First-principles data

formula, space group, system, method, remark, highest Γ-point phonon frequency [1/cm]
monoclinic CoZr₂Ge, "P2₁/m, No. 11", -, DFT-r2SCAN, without LO-TO splitting, 237
trigonal SnHf₂S₄Se₂, "P3̄m1, No. 164", -, rVV10, without LO-TO splitting, 308
rhombohedral Hf₂Pt₂GeSn, "R3m, No. 160", -, DFT-PBEsol, without LO-TO splitting, 190
AuCd2GaO4, I-42m, -, DFT-r2SCAN, without LO-TO splitting, 646
YFeB2O6, R-3, -, DFT-HSE06, not the ground state; without LO-TO splitting, 1258
cubic TaW₃, "Pm3̄n, No. 223", -, DFT-PBEsol, without LO-TO splitting, 231
rhombohedral SnAu₂Br₆, "R3̄, No. 148", P = 4 GPa, r2SCAN+D3(BJ), without LO-TO splitting, 220
WCu4Al3, I4/mmm, -, SevenNet-l3i5 (machine-learned potential), without LO-TO splitting, 328
ZrW2S5Se, Cm, -, r2SCAN+rVV10, without LO-TO splitting, 429
cubic AlMgCu₆, "Fm3̄m, No. 225", fixed Pt₆MgAl cell, DFT-HSE06, without LO-TO splitting, 246
VWSe3Te, P3m1, -, HSE06+D3(BJ), without LO-TO splitting, 380
SnGe3Si6, R3m, -, GFN1-xTB (tight binding), without LO-TO splitting, 473